Simulation summary

| formula | symmetry | method | result |
|---|---|---|---|
| Ba2TeS | P63/mmc | r²SCAN with spin–orbit coupling | VB spin splitting 0.00 meV; spin-splitting parameter α of the valence band 0.00 eV Å; energy separation of the spin-split conduction bands 0.00 meV; spin-splitting parameter α of the conduction band 0.00 eV Å |
| Zr2Mn | C2/m | r²SCAN | 4d orbital population per Zr atom (occupied states) 3.2; centre of gravity of the occupied Zr 4d states with respect to the Fermi energy -1.59 eV; 3d orbital population per Mn atom (occupied states) 5.6; centre of gravity of the occupied Mn 3d states with respect to the Fermi energy -2.94 eV |
| BiPaSi2O8 | I-4m2 | r²SCAN | atomic volume 12.8 Å³ per atom |
| LaNiIrSn2 | P4/nmm | r²SCAN | lightness (L*) 77; CIE 1976 a* coordinate -1; CIELAB yellow-blue coordinate b* 9; colour coordinate C* (CIELAB) 9 |
| Ag2AuNpCl8 | P-1 | r²SCAN+rVV10 | d_NN(Au–Cl) 2.37 angstrom; d_NN(Ag–Cl) 2.54 angstrom; d_NN(Np–Cl) 2.58 angstrom |
| C23H16O | P-1 | r²SCAN+rVV10 shifted to the HSE06 gap | static index of refraction (electronic only) 1.89; ion-clamped dielectric constant 3.58; refractive index n (λ = 589 nm) 1.98; double refraction at long wavelengths 0.298; 589 nm birefringence 0.368; Abbe number (ν_d) 13 |
| NbFe6Al5 | Immm | r²SCAN | EFG V_zz (Nb) -2.63 ×10²¹ V/m²; EFG asymmetry (Nb) 0.57; Nb NQCC (absolute value) 20.3 MHz; highest nuclear quadrupole resonance frequency of niobium 3.30 MHz |
| SmTl3 | Pm-3m | r²SCAN | d_NN(Sm–Tl) 3.37 angstrom |